Computed values

OH-covered Al/Ru-terminated RuAl(110), 1.01 nm² cell / rev-vdW-DF2 / work function at a coverage of 1.0 per nm² 4.50 eV / Bader net charge per adsorbed species (mean) at 1.0/nm² -0.85 e / work function at a coverage of 3.9 per nm² 3.40 eV / Bader net charge per adsorbed species (mean) at 3.9/nm² -0.86 e / work function at a coverage of 5.9 per nm² 2.79 eV / Bader net charge per adsorbed species (mean) at 5.9/nm² -0.87 e
amorphous In-Ga-Zn oxide (In:Ga:Zn = 1:4:1), O atom (bonded to 2 Ga and 2 Zn; 3.11 Å from the defect) at interstitial H (charge -1; as a hydroxyl; nearest metals Ga at 2.4 Å, Ga at 2.6 Å, Zn at 2.7 Å, Ga at 2.8 Å and In at 3.0 Å) / HSE06 on r²SCAN geometries (remark: such values missed their lab check; a learned potential made the glass; it may ionize in a larger cell; metals trap two of the electrons, and in HSE06 such forms are almost never as stable as charge +1) / C_Q(¹⁷O) -3.94 MHz
the gas-phase protolysis HfHF3 + H2 → HfH2F2 + HF / r²SCAN-D4//ωB97X-D3(BJ) (remark: the same calculation in ωB97M-V missed its lab check on transition metals' reaction enthalpies) / ΔrH(298 K) 231.9 kJ mol⁻¹
dried amorphous SiO2, with strained, exposed Si and 1.4 free OH per nm², N atom (bonded to 2 C and Si; one of 2 alike) of intact adsorbed SiH(NMe2)3, coverage 0.69 per nm² / PBEsol ΔSCF on r²SCAN+rVV10 geometries (remark: its lab check passed, but had no case like this; one small patch, and a learned potential made the glass; the surface is metastable, as it has a lower form; at best metastable, as a reacted form is lower) / EB(N 1s) (adsorbate-free surface E_vac = 0, calibrated to one experimental line) 404.81 eV
ZrSi2 [Cmcm], randomly placed Si atoms on Zr sites, 5.9 per 100 lattice sites, or 18% of the Zr sites / LDA on PBEsol geometries (remark: many defects may have changed form on relaxing; not fully relaxed) / N(EF) 0.26 states/(eV atom)
gallium arsenide, Zn_Ga–N_As complex, charge -1, C3v symmetry, local vibrational mode: the highest of 2, 2-fold degenerate / RPBE at r²SCAN's lattice / harmonic vibrational frequency (64-site supercell, single k-point) 488 cm^-1
monoclinic zirconia [P2_1/c, monoclinic], Mn_Zr, net spin 4 μB at charge -1 and 5 μB at charge -2 / HSE06 hybrid DFT (remark: the host also self-traps holes; such energies were too low in their lab check) / vertical photoluminescence energy for hole capture at charge -2 1.32 eV / vertical photoionization energy for hole emission from charge state -1 4.38 eV
Zn_1 on Ir(100) / r²SCAN+rVV10 (remark: this method missed its lab check on barriers) / Ea for hopping along the fast-diffusion direction 0.761 eV